We ran GGA-PBEsol on ZrSiO4 in Imm2 and found that its theoretical smallest direct gap is 4.999 eV.